Computed values

We ran r2SCAN+rVV10 on the etch step (*O)2SiF2 + ClF3(g) → (*O)SiF3 + *OClF2 (ClF3 breaking the Si-O back bond; once the site has reacted with 1 HF) on amorphous SiO2 with a surface OH concentration of 4.1 × 10¹⁴ cm⁻² (site: Si, initial bonds: F 1.57 Å, F 1.58 Å, O 1.60 Å, O 1.61 Å, bond broken: 1.61 Å, cell area: 1.45 nm²) (remark: one patch of a glass that a learned potential made; one site of one small amorphous model; the surface is metastable, as it has a lower form) and found that its highest occupied level of the slab (before the step, relative to vacuum) is -8.03 eV, its lowest unoccupied level of the slab (before the step, relative to vacuum) is -1.70 eV and its change in the cell's outward dipole (at the transition state, from the surface before the step) is -0.41 e Å.